DFT results

formula & case & theory & remark & length of the shortest Ge–Se bond at the 5-coordinated Ge site [Å] & maximum Ge-Se distance for Ge with 5 neighbors [Å] \\
\hline
monolayer of GeSe isostructural with SnS & at -1% biaxial strain, uniform polarization reversal at fixed lattice, at the transition state & r²SCAN+rVV10 & not checked against measurements & 2.47 & 3.33 \\